At the r2SCAN, against HSE06's band edges level, a nitrogen substitutional on oxygen in monoclinic Bi2(SeO3)2(SeO4) (C2/c, #15) shows a distance of the deepest charge transition level from the closer band edge of 2.48 eV, an acceptor ionisation energy (E_A − E_V) of 2.51 eV, a classical energy barrier to non-radiative capture at the defect of 0.46 eV and an acceptor-related photoluminescence band maximum ħω_max of 1.41 eV.